amorphous 33.3La2O3-66.7TeO2 (mol%); r²SCAN+rVV10 (remark: a learned potential made the glass); density 5.677 g/cm³; Young's modulus 50.382 GPa; mean coordination of the cations 5.556; mean bond length 2.326 Å; formation energy -2.409 eV/atom
amorphous 51Al2O3-49Ta2O5 (mol%); r²SCAN+rVV10 (remark: a learned potential made the glass; this method failed its lab check; its conductivities tend to be low); Allen-Feldman thermal conductivity (600 K) 0.924 W/(m K)
amorphous C58H32B10 at 2.536 g/cm³; r²SCAN+rVV10 (remark: a learned potential made the glass; the glass is under strong stress); harmonic heat capacity (100 K) 0.104 J/(g K); harmonic heat capacity (150 K) 0.250 J/(g K); harmonic heat capacity (200 K) 0.429 J/(g K); harmonic heat capacity (250 K) 0.625 J/(g K); harmonic heat capacity (300 K) 0.826 J/(g K); harmonic heat capacity (400 K) 1.21 J/(g K)
amorphous 52.7La2O3-27.5HfO2-19.8SiO2 (mol%); r²SCAN+rVV10 (remark: a learned potential made the glass; this method failed its lab check; its conductivities tend to be low); Allen-Feldman thermal conductivity at 300 K 0.698 W/(m K); thermal diffusivity at 300 K 0.323 mm²/s